Computed values

DFT (r2SCAN) run on low-density amorphous InGaZnO4 (5.24 g/cm³), Zn atom (bonded to 4 O; to 3 O without the defect; 2.66 Å from the defect) at interstitial H (charge +1; as a hydroxyl; nearest metals Zn at 2.7 Å, Zn at 2.7 Å, Zn at 2.7 Å, Zn at 3.5 Å and In at 3.8 Å) (remark: not checked against measurements; a learned potential made the glass; without the cell's charged background, about 0.2 eV higher per unit of positive charge; with the core hole its sign may differ) finished: initial-state Zn 1s binding-energy shift (relative to its element's mean in the defect-free film) = 0.40 eV, initial-state Zn 1s binding-energy shift (relative to the same atom without the defect) = 0.20 eV